At the rev-vdW-DF2//r2SCAN+rVV10 level, the reaction Rh(hfac)* + Hhfac(g) → Rh(hfac)2* + 0.5 H2(g) at the added Rh atom (originally bonded to 3 Rh) on Rh(111) with an adatom (1.55 nm² cell) (remark: not checked against measurements; crowded by its periodic images; its electronic state is in doubt; r2SCAN+rVV10's magnetism here may be an artefact) shows an energy of reaction for ligand uptake of -2.34 eV.
At the ωB97M-V//r2SCAN+rVV10 level, the reaction Zn* + PMe3(g) → Zn(PMe3)* at a top Zn atom (originally bonded to 5 F) on ZnF2(110) (1.65 nm² cell) (remark: not checked against measurements) shows an energy of reaction for ligand uptake of -1.85 eV.
According to rev-vdW-DF2//r2SCAN+rVV10, the reaction La* + F* + Sn(acac)2(g) → La(acac)* + SnF(acac)(g) at a top La atom (originally bonded to 9 F) on LaF3(0001) (1.33 nm² cell) (remark: not checked against measurements) has an energy of reaction for ligand uptake of -0.20 eV.
According to RPBE//r2SCAN+rVV10, the reaction Al(CH3)* + F* + CH4(g) → Al(CH3)2* + HF(g) at a top Al atom (originally bonded to 5 F) on 5-fold site of α-AlF3(01-12) (1.92 nm² cell) (remark: not checked against measurements; a state may be metastable) has an energy of reaction for ligand uptake of 2.93 eV.
At the ωB97M-V//r2SCAN+rVV10 level, the reaction Al* + F* + H(Me2amd)(g) → Al(Me2amd)* + HF(g) (Me2amd = N,N'-dimethylacetamidinate) at a top Al atom (originally bonded to 3 O and 3 F) on fluorinated α-Al2O3(0001), with 15.3 F per nm² (1.37 nm² cell) (remark: not checked against measurements) shows an energy of reaction for ligand uptake of 2.09 eV.
According to r2SCAN+rVV10, the reaction Y* + F* + SiCl4(g) → YCl* + SiFCl3(g) at a top Y atom (originally bonded to 8 F) on YF3(010) (1.66 nm² cell) (remark: not checked against measurements) has an energy of reaction for ligand uptake of -0.43 eV.
According to rev-vdW-DF2//r2SCAN+rVV10, the reaction Sr* + F* + Hacac(g) → Sr(acac)* + HF(g) at a top Sr atom (originally bonded to 7 F) on SrF2(111) (1.29 nm² cell) (remark: not checked against measurements) has an energy of reaction for ligand uptake of 0.54 eV.
According to HSE06-D3(BJ)//r2SCAN+rVV10, the reaction GaCl3* + TMEDA(g) → GaCl3(TMEDA)* (TMEDA = tetramethylethylenediamine) at a top Ga atom (originally bonded to 3 O) on clean (010) facet of β-Ga2O3 (1.37 nm² cell) (remark: not checked against measurements; a state may be metastable; the surface is metastable, as it has a lower form) has an energy of reaction for ligand uptake of -0.82 eV.
At the RPBE//r2SCAN+rVV10 level, the reaction Sn* + F* + CH4(g) → Sn(CH3)* + HF(g) at a top Sn atom (originally bonded to 6 F) on SnF4(001) (1.65 nm² cell) (remark: not checked against measurements) shows an energy of reaction for ligand uptake of 0.22 eV.
At the RPBE//r2SCAN+rVV10 level, the reaction In* + F* + SiH4(g) → InH* + SiH3F(g) at a top In atom (originally bonded to 6 F) on InF3(01-12) (1.17 nm² cell) (remark: not checked against measurements; a state may be metastable) shows an energy of reaction for ligand uptake of 0.01 eV.
At the ωB97M-V//r2SCAN+rVV10 level, the reaction Ni* + PF3(g) → Ni(PF3)* at a top Ni atom (originally bonded to 5 Cl) on NiCl2(10-14) (1.44 nm² cell) (remark: not checked against measurements) shows an energy of reaction for ligand uptake of -0.57 eV.
According to ωB97M-V//r2SCAN+rVV10, the reaction Hf(CH3)2* + F* + CH4(g) → Hf(CH3)3* + HF(g) at a top Hf atom (originally bonded to 5 F and 1 O) on amorphous HfO2 with 6.7 F/nm² (1.19 nm² cell) (remark: not checked against measurements; a state may be metastable; one patch of a glass that a learned potential made; the surface is metastable, as it has a lower form) has an energy of reaction for ligand uptake of 2.70 eV.
At the r2SCAN+rVV10 level, the reaction HfH* + F* + SiH4(g) → HfH2* + SiH3F(g) at a top Hf atom (originally bonded to already come out onto the surface, 6.3 Å from its site, and has 6 F) on fluorinated monoclinic HfO2(-111), with 18.3 F per nm² (in a rebuilt form of the surface, 1.31 nm² cell) (remark: not checked against measurements; the surface has many rebuilt forms, and lower ones may exist; the surface is metastable, as it has a lower form) shows an energy of reaction for ligand uptake of 1.04 eV.
At the RPBE//r2SCAN+rVV10 level, the reaction Cu(Me2amd)* + H(Me2amd)(g) → Cu(Me2amd)2* + 0.5 H2(g) (Me2amd = N,N'-dimethylacetamidinate) at the added Cu atom (originally bonded to 3 Cu) on Cu(111) with a single adatom (1.37 nm² cell) (remark: not checked against measurements) shows an energy of reaction for ligand uptake of 0.29 eV.
At the HSE06-D3(BJ)//r2SCAN+rVV10 level, the reaction Co* + NH3(g) → Co(NH3)* at a top Co atom (originally bonded to 5 Cl) on CoCl2(10-14) (1.49 nm² cell) (remark: not checked against measurements) shows an energy of reaction for ligand uptake of -1.08 eV.
According to rev-vdW-DF2//r2SCAN+rVV10, the reaction Cu* + pyridine(g) → Cu(py)* (py = pyridine) at a top Cu atom (originally bonded to 4 Cl) on CuCl2(001) (1.67 nm² cell) (remark: not checked against measurements; a lower magnetic state may exist; a state may be metastable; its electronic state is in doubt) has an energy of reaction for ligand uptake of -0.33 eV.
According to RPBE//r2SCAN+rVV10, the reaction Mg* + Htfac(g) → Mg(tfac)* + H* (on O) (tfac = trifluoroacetylacetonate) at a top Mg atom (originally bonded to 5 O) on bare MgO(100) surface (1.41 nm² cell) (remark: not checked against measurements) has an energy of reaction for ligand uptake of -0.05 eV.
At the HSE06-D3(BJ)//r2SCAN+rVV10 level, the reaction Hf* + F* + Hacnac(g) → Hf(acnac)* + HF(g) (acnac = 4-iminopent-2-en-2-olate) at a top Hf atom (originally bonded to 6 F) on HfF4(100) (1.52 nm² cell) (remark: not checked against measurements) shows an energy of reaction for ligand uptake of -1.17 eV.
According to ωB97M-V//r2SCAN+rVV10, the reaction InCl3* + pyridine(g) → InCl3(py)* (py = pyridine) at a top In atom (originally bonded to 5 O) on clean In2O3(111) slab with the bixbyite structure (1.78 nm² cell) (remark: not checked against measurements; a state may be metastable; the last uptake includes an O atom's return to its site) has an energy of reaction for ligand uptake of -0.87 eV.
At the rev-vdW-DF2//r2SCAN+rVV10 level, the reaction Ga(hfac)* + F* + Hhfac(g) → Ga(hfac)2* + HF(g) at a top Ga atom (originally bonded to 6 F) on six-coordinated surface site of GaF3(01-12) (2.01 nm² cell) (remark: not checked against measurements; a state may be metastable) shows an energy of reaction for ligand uptake of 0.31 eV.
At the RPBE//r2SCAN+rVV10 level, the reaction Zr* + F* + Sn(acac)2(g) → Zr(acac)* + SnF(acac)(g) at the added Zr atom (originally bonded to 6 F) on β-ZrF4(100) carrying one extra ZrF4 formula unit (1.54 nm² cell) (remark: not checked against measurements) shows an energy of reaction for ligand uptake of -0.67 eV.
According to RPBE//r2SCAN+rVV10, the reaction Cu* + Cl* + NH3(g) → Cu(NH2)* + HCl(g) at a top Cu atom (originally bonded to 3 Cl) on CuCl(110) (1.60 nm² cell) (remark: not checked against measurements; the whole slab distorted, so it may not be the real surface) has an energy of reaction for ligand uptake of 0.69 eV.
At the r2SCAN+rVV10 level, the reaction Sc* + F* + Sn(acac)2(g) → Sc(acac)* + SnF(acac)(g) at a top Sc atom (originally bonded to 5 F) on ScF3(100) surface at its five-coordinated site (1.62 nm² cell) (remark: not checked against measurements) shows an energy of reaction for ligand uptake of -1.11 eV.
According to RPBE//r2SCAN+rVV10, the reaction Sn* + CH3OH(g) → Sn(OCH3)* + H* (on O) at a top Sn atom (originally bonded to 5 O) on clean (110) facet of rutile-structured SnO2 (1.29 nm² cell) (remark: not checked against measurements; sensitive to the slab's thickness) has an energy of reaction for ligand uptake of -0.99 eV.